Formula  Space group  Case  experiment  Method  Remark  CBM depth below vacuum [eV]
triclinic Li2TlMnBr6  P-1  (100)-oriented surface, 20.8 Å thick layer  -  HSE06  doubtful: the cells may differ in a second way, such as a distortion that only some of them made, so their differences needn't come from the stated change  6.1
cubic Cs2LiFeCl6  Fm-3m  (110)-oriented surface, 7.1 Å thick layer  -  r2SCAN+rVV10  not the ground state  5.2
tetragonal lanthanum vanadate  I41/a  (001)-oriented surface, 8.9 Å thick layer  -  HSE06  -  3.2
RuSeTe  P213  (001) surface, 12.3 Å film  -  MS0  -  4.2
CsBr2  I4/mmm  (110) surface, 3.4 Å film  -  HISS+SOC  -  2.7
AuInTe2  Pccm  sheet, 2 layers  -  r2SCAN+rVV10  -  4.3
tetragonal MgTl2SiTe4  I-42m  (100)-oriented surface, 4.2 Å thick layer  -  HSE06  -  4.3
orthorhombic ordered In0.6Al0.4Sb  Imm2  (100)-oriented surface, 4.5 Å thick layer  -  HSE06  -  3.5
trigonal BaCa2P2  P-3m1  (10-11)-oriented surface, 7.2 Å thick layer  -  HSE06  -  1.4
tetragonal PbB2Se4  I422  (100)-oriented surface, 14.8 Å thick layer  -  HSE06  -  3.7
monoclinic Al6P5Sb  C2  (100)-oriented surface, 17.7 Å thick layer  -  PBEsol  -  4.6
tetragonal Rb2CdF2Cl2  I4/mmm  (100)-oriented surface, 11.4 Å thick layer  -  HSE06  -  1.9
trigonal TlCoBiCl6  P312  (11-20)-oriented surface, 10.0 Å thick layer  -  HISS  -  3.4
WMoVSe6  -  2D form  -  HSEsol  doubtful: the k-mesh, or the interpolation on it, may be too coarse  4.9
GeTe  P212121  sheet, 2 layers  GeTe (R3m): electron affinity = 4.2 eV (2e+20 carriers per cm³, from Al-Al2O3-GeTe junction, tunnelling)  rev-vdW-DF2  -  4.2
BeCN2  I-4m2  (100) surface, 14.8 Å film  -  HISS  -  1.5